AgScS2 (P3m1), (11-20) surface / DFT-r2SCAN / surface energy: 0.63 J/m²
KBaScWO6 (F-43m), (100) surface / DFT-r2SCAN / surface energy: 1.15 J/m²